DFT results

Crystal, System, Method, Result
gaseous InH2(OH2)⁺, "singlet, cation of: aquadihydridoindium", ωB97X-D3(BJ), q_Hirshfeld(In) 0.83 e; Hirshfeld partial charge of each terminal H ligand at the In center -0.05 e; Hirshfeld charge on the aqua ligand 0.28 e
gaseous InCl2⁻, "singlet, anion of: indium dichloride", ωB97X-D3(BJ), q_Hirshfeld(In) 0.02 e; Hirshfeld charge per Cl atom -0.51 e
gaseous InF(NH2)⁺, "singlet, cation of: amidofluoroindium", ωB97X-D3(BJ), q_Hirshfeld(In) 1.20 e; q_Hirshfeld(F) -0.23 e; Hirshfeld partial charge on the amido ligand 0.04 e
gaseous InCl2(NiPr2)⁻, "doublet, anion of: dichloro(diisopropylamido)indium", ωB97X-D3(BJ), q_Hirshfeld(In) 0.27 e; Hirshfeld charge per Cl atom -0.42 e; Hirshfeld charge on the diisopropylamido ligand -0.43 e; net Hirshfeld spin population at the In site 0.64; integrated spin density on each Cl atom (Hirshfeld partitioning) 0.09; Hirshfeld spin population on the diisopropylamido ligand 0.17